crystal  case  method  remark  result
hydroxyl-covered (-111) face of monoclinic-phase HfO2 with 2.3 singly coordinated and 2.3 bridging OH species per nm²  reaction O-H* + MoO2Cl2 → O-MoO2Cl* + HCl, supercell area 1.31 nm², p_gas = 10 Pa  transition-state theory on HSE06-D3(BJ)//r²SCAN+rVV10  not checked against measurements; with estimated vibrations  Arrhenius activation energy of desorption of the gaseous product (250 °C) 0.38 eV; log10 of the rate constant of desorption of the gaseous product in s⁻¹ (250 °C) 11.4
β-Si3N4(0001) with 6.0 OH and 6.0 NH per nm²  reaction [C4H12NSi]* + Ru(tmm)(CO)3 → [C4H12NSi]Ru(tmm)(CO)2* + CO (Ru(tmm)(CO)3 = tricarbonyl(trimethylenemethane)ruthenium) at a full inhibitor layer of bis(dimethylamino)dimethylsilane (bound by SiMe2(NMe2)2 + H* → SiC4H12N* + C2H7N; 2.0 per nm²), 1.50 nm² cell, gas at 10 Pa  transition-state theory on ωB97M-V//r²SCAN+rVV10  not checked against measurements; the slab has a lower form; with estimated vibrations  Arrhenius activation energy of desorption of the gaseous product (250 °C) 0.14 eV; log10 of the rate constant of desorption of the gaseous product in s⁻¹ (250 °C) 12.8
amorphous Al2O3 with 7.2 OH per nm²  reaction CH3O3S* + H2 → MeSO3H + H* at a full inhibitor layer of methanesulfonic acid (bound by MeSO3H + OH* → CH3SO3* + H2O; 3.6 per nm²), 1.11 nm² cell, gas at 10 Pa  transition-state theory on r²SCAN+rVV10  this method missed its lab check on layers' densities and losses; one patch of a glass that a learned potential made; the reference surface relaxed to a lower form; the slab has a lower form  Arrhenius activation energy of desorption of the gaseous product (250 °C) 1.16 eV; log10 of the prefactor of desorption of the gaseous product in s⁻¹ (250 °C) 17.9; log10 of the rate constant of desorption of the gaseous product in s⁻¹ (250 °C) 6.8
a-SiO2 with a surface OH coverage of 4.1 per nm²  reaction O-H* + HfI4 → O-HfI3* + HI at a full inhibitor layer of acetic acid (bound by AcOH + OH* → C2H3O2* + H2O; 3.4 per nm²), supercell area 1.45 nm², p_gas = 10 Pa  transition-state theory on ωB97M-V//r²SCAN+rVV10  not checked against measurements; one patch of a glass that a learned potential made; the slab has a lower form; with estimated vibrations  Arrhenius activation energy of desorption of the gaseous product (250 °C) 0.45 eV; log10 of the rate constant of desorption of the gaseous product in s⁻¹ (250 °C) 10.9